- Ge(001)-2x1:H, reaction GeCl2(g) + H* → GeHCl2* (insertion in a surface bond) at a surface Ge atom, 2.56 nm² cell: transition-state theory on r²SCAN+rVV10 (remark: not checked against measurements) log10(rate/s⁻¹) per free site from the gas at 1 Torr, 300 °C -3.1, log10(rate/s⁻¹) per free site from the gas at 1 Torr, 400 °C -2.4, log10(rate/s⁻¹) per free site from the gas at 1 Torr, 500 °C -1.9, log k (base 10, s⁻¹) referenced to the adsorbed state, T = 300 °C 2.4, log k (base 10, s⁻¹) referenced to the adsorbed state, T = 400 °C 3.9, log k (base 10, s⁻¹) referenced to the adsorbed state, T = 500 °C 5.1
- (101) face of α-cristobalite (SiO2) bearing 4.9 single silanols (≡Si–OH) per square nanometre, reaction B-O-H* + GaMe3 → B-O-GaMe2* + CH4 (next cycle's ligand exchange; following O-H* + BCl3 → O-BCl2* + HCl and then O-BCl2* + H2O → O-BCl(OH)* + HCl and then O-BCl(OH)* + H2O → O-B(OH)2* + HCl; the grafted B is bonded to one O of the surface), 1.63 nm² cell: transition-state theory on rev-vdW-DF2//r²SCAN+rVV10 (remark: r2SCAN+rVV10 missed its lab check on barriers) log10(r/s⁻¹) per free site from the gas at 1 Torr and 100 °C -1.7, log10(r/s⁻¹) per free site from the gas at 1 Torr and 200 °C -1.4, log10(r/s⁻¹) per free site from the gas at 1 Torr and 300 °C -1.1, log10(r/s⁻¹) per free site from the gas at 1 Torr and 400 °C -0.9, decadic logarithm of the unimolecular rate constant (s⁻¹) for reaction of the adsorbed complex at 100 °C 2.3, decadic logarithm of the unimolecular rate constant (s⁻¹) for reaction of the adsorbed complex at 200 °C 4.5